kesterite-type CZTS, geometry optimized with r2SCAN by G0W0 from r2SCAN -> theoretical bandgap 1.18 eV
Ti₇Bi₂ (space group P-62m) by DFT (r2SCAN) -> Curie-Weiss temperature θ_CW -52 K
BaAuAs (space group P63/mmc) by r2SCAN+SOC (remark: The undoped crystal's own electrons and holes change the coefficient by 10 μV/K or more up to 10²⁰ per cm³ at 300 K, up to 10²⁰ at 600 K and up to 10²⁰ at 900 K, and the second set's often at heavier doping and lower temperature too. Those values, of which some even have their sign reversed, hang on the overlap, and on giving electrons and holes the same relaxation time. r2SCAN can close a real gap) -> undoped Seebeck coefficient at 300 K in the density-of-states scattering model -3 μV K⁻¹
YIrPtGe₂ (space group P4/nmm), 193Ir Mössbauer spectrum by DFT (r2SCAN) -> Ir Mössbauer ΔE_Q 0.69 mm/s, Ir-site V_zz 4.50 ×10²¹ V/m², iridium electric field gradient (EFG) asymmetry parameter 0.00
ordered BaTe₀.₇₅Se₀.₂₅ (space group Cmmm) by r2SCAN+rVV10 and r2SCAN -> hole-polaron mass m_pol 1.0 m₀
Y₂P (space group R-3m) by r2SCAN+rVV10 -> worst-axis ρ_0λ 107 ×10⁻¹⁶ Ω m²
Mg₄PtZn₂ (space group R-3m) by DFT (r2SCAN) -> Pt-site V_zz 5.02 ×10²¹ V/m², platinum electric field gradient (EFG) asymmetry parameter 0.00
Sr₂Hf₃O₈ (space group C2/m), Nb_Hf, Wyckoff position 4h (0, 0.26, 0.5) by r2SCAN with HSE06 band edges -> (+1/0) CTL above the VBM 4.22 eV, (+1/0) CTL below the CBM 1.73 eV, (0/−1) CTL above the VBM 4.89 eV, (0/−1) CTL below the CBM 1.06 eV, (−1/−2) CTL above the VBM 5.54 eV, (−1/−2) CTL below the CBM 0.42 eV
palladium trichloride (space group C2/c) by r2SCAN shifted to the HSE06 gap -> n at 589 nm 2.90
TaNb₄Au (space group P2/m) by DFT (r2SCAN) -> size of the Au NMR quadrupolar coupling C_Q 41.1 MHz, highest-frequency Au NQR line 21.7 MHz
2H-molybdenum disulfide (space group P6₃/mmc), Ti_Mo by hybrid DFT (HSE06) -> (−1/−2) CTL above the VBM 0.78 eV, (−1/−2) CTL below the CBM 0.55 eV
sodium zirconium arsenate (space group R-3c), evaluated at temperature T = 300 K by DFT (r2SCAN) -> κ_lat (c axis) 1.5 W/(m·K)
Nb₁₄PdPt (space group Cmmm) by DFT (r2SCAN) -> Pt-site V_zz 19.0 ×10²¹ V/m², platinum electric field gradient (EFG) asymmetry parameter 0.43
I4₁md NbAs(001) on a Pnma CaMnO₃(010) substrate by r2SCAN+rVV10 (remark: this method failed a lab check: work of separation) -> ideal work of separation 3.52 J/m2
Ni3Au2Sn2 (space group R-3m) by DFT (r2SCAN) -> Au-site V_zz -9.92 ×10²¹ V/m², gold electric field gradient (EFG) asymmetry parameter 0.00, size of the Au NMR quadrupolar coupling C_Q 131 MHz, highest-frequency Au NQR line 65.6 MHz
Y2WCrSi2C (space group Cm) by r2SCAN+SOC -> orbital magnetic moment of tungsten with spins along [0.12 0 1] -0.009 Bohr magnetons, orbital magnetic moment of chromium with spins along [0.12 0 1] -0.009 Bohr magnetons, W orbital moment for magnetization along the b axis -0.009 Bohr magnetons, Cr orbital moment for magnetization along the b axis -0.016 Bohr magnetons